DFT results

Crystal	Symmetry	Method	Result
C7H5BrN2	P21/c, No. 14	r2SCAN + SOC	valence-band spin-splitting energy 0.00 meV; k-linear spin-splitting coefficient of the valence band 0.00 eV Å; conduction band spin-splitting energy 0.00 meV; conduction-band spin-splitting constant α 0.00 eV Å
Sn5S2Br6	C2/m	r2SCAN + SOC	valence-band spin-splitting energy 0.00 meV; k-linear spin-splitting coefficient of the valence band 0.00 eV Å; conduction band spin-splitting energy 0.00 meV; conduction-band spin-splitting constant α 0.00 eV Å
ScTaO4 (scandium tantalum oxide)	Pnc2, No. 30	r2SCAN + SOC	valence-band spin-splitting energy 0.00 meV; conduction band spin-splitting energy 22 meV; conduction-band spin-splitting constant α 0.20 eV Å
BaMg2F8 (barium magnesium fluoride)	C2/m, No. 12	r2SCAN + SOC	valence-band spin-splitting energy 0.00 meV; k-linear spin-splitting coefficient of the valence band 0.00 eV Å; conduction band spin-splitting energy 0.00 meV; conduction-band spin-splitting constant α 0.00 eV Å
LiAgSn2Br6 (lithium silver tin bromide)	R3, No. 146	r2SCAN + SOC	valence-band spin-splitting energy 65 meV; k-linear spin-splitting coefficient of the valence band 0.41 eV Å; conduction band spin-splitting energy 110 meV; conduction-band spin-splitting constant α 0.58 eV Å
Ca3(BO3)P	P63/mmc	r2SCAN + SOC	valence-band spin-splitting energy 0.00 meV; k-linear spin-splitting coefficient of the valence band 0.00 eV Å; conduction band spin-splitting energy 0.00 meV; conduction-band spin-splitting constant α 0.00 eV Å
Cl1 F2 Li6 N1	C2/m, No. 12	r2SCAN + SOC	valence-band spin-splitting energy 0.00 meV; k-linear spin-splitting coefficient of the valence band 0.00 eV Å; conduction band spin-splitting energy 0.00 meV; conduction-band spin-splitting constant α 0.00 eV Å
B2 Se6 Sr3	C2/c, No. 15	r2SCAN + SOC	valence-band spin-splitting energy 0.00 meV; k-linear spin-splitting coefficient of the valence band 0.00 eV Å; conduction band spin-splitting energy 0.00 meV; conduction-band spin-splitting constant α 0.00 eV Å
langasite-type Ca3Ga3NbSi2O14	-	r2SCAN + SOC	valence-band spin-splitting energy 11 meV; conduction band spin-splitting energy 0.00 meV
ordered Cs1.5Rb0.5HgSn	Pm, No. 6	r2SCAN + SOC	valence-band spin-splitting energy 5 meV; k-linear spin-splitting coefficient of the valence band 0.11 eV Å; conduction band spin-splitting energy 30 meV; conduction-band spin-splitting constant α 0.22 eV Å
Ge3 S4 Sr1	Pm, No. 6	r2SCAN + SOC	valence-band spin-splitting energy 5 meV; conduction band spin-splitting energy 5 meV; conduction-band spin-splitting constant α 0.20 eV Å
C12H16NiS8	P1, No. 1	r2SCAN + SOC	valence-band spin-splitting energy 0.00 meV; conduction band spin-splitting energy 0.00 meV
C10H8N2O4	C2/c, No. 15	r2SCAN + SOC	valence-band spin-splitting energy 0.00 meV; k-linear spin-splitting coefficient of the valence band 0.00 eV Å; conduction band spin-splitting energy 0.00 meV; conduction-band spin-splitting constant α 0.00 eV Å
ordered Cs0.6Rb0.4H	C2/m, No. 12	r2SCAN + SOC	valence-band spin-splitting energy 0.00 meV; k-linear spin-splitting coefficient of the valence band 0.00 eV Å; conduction band spin-splitting energy 0.00 meV; conduction-band spin-splitting constant α 0.00 eV Å
RaZrN2	P4/nmm	r2SCAN + SOC	valence-band spin-splitting energy 0.00 meV; k-linear spin-splitting coefficient of the valence band 0.00 eV Å; conduction band spin-splitting energy 0.00 meV; conduction-band spin-splitting constant α 0.00 eV Å
Ca7HfN6 (calcium hafnium nitride)	Ibam, No. 72	r2SCAN + SOC	valence-band spin-splitting energy 0.00 meV; k-linear spin-splitting coefficient of the valence band 0.00 eV Å; conduction band spin-splitting energy 0.00 meV; conduction-band spin-splitting constant α 0.00 eV Å
CsTl2MgCl5	Immm	r2SCAN + SOC	valence-band spin-splitting energy 0.00 meV; k-linear spin-splitting coefficient of the valence band 0.00 eV Å; conduction band spin-splitting energy 0.00 meV; conduction-band spin-splitting constant α 0.00 eV Å
C9H6N2S	P-1	r2SCAN + SOC	valence-band spin-splitting energy 0.00 meV; k-linear spin-splitting coefficient of the valence band 0.00 eV Å; conduction band spin-splitting energy 0.00 meV; conduction-band spin-splitting constant α 0.00 eV Å
F5 Li7 O1	Cmcm, No. 63	r2SCAN + SOC	valence-band spin-splitting energy 0.00 meV; k-linear spin-splitting coefficient of the valence band 0.00 eV Å; conduction band spin-splitting energy 0.00 meV; conduction-band spin-splitting constant α 0.00 eV Å
Ba1 Cs2 O7 P2	P21/c, No. 14	r2SCAN + SOC	valence-band spin-splitting energy 0.00 meV; k-linear spin-splitting coefficient of the valence band 0.00 eV Å; conduction band spin-splitting energy 0.00 meV; conduction-band spin-splitting constant α 0.00 eV Å
CaSO4	I41/a	r2SCAN + SOC	valence-band spin-splitting energy 0.00 meV; k-linear spin-splitting coefficient of the valence band 0.00 eV Å; conduction band spin-splitting energy 0.00 meV; conduction-band spin-splitting constant α 0.00 eV Å
Mg(ClO3)2·6H2O	P21/c	r2SCAN + SOC	valence-band spin-splitting energy 0.00 meV; k-linear spin-splitting coefficient of the valence band 0.00 eV Å; conduction band spin-splitting energy 0.00 meV; conduction-band spin-splitting constant α 0.00 eV Å
Ba2SrPoO6	R-3	r2SCAN + SOC	valence-band spin-splitting energy 0.00 meV; k-linear spin-splitting coefficient of the valence band 0.00 eV Å; conduction band spin-splitting energy 0.00 meV; conduction-band spin-splitting constant α 0.00 eV Å
As1 F1 Ra1 Zn1	P4/nmm, No. 129	r2SCAN + SOC	valence-band spin-splitting energy 0.00 meV; k-linear spin-splitting coefficient of the valence band 0.00 eV Å; conduction band spin-splitting energy 0.00 meV; conduction-band spin-splitting constant α 0.00 eV Å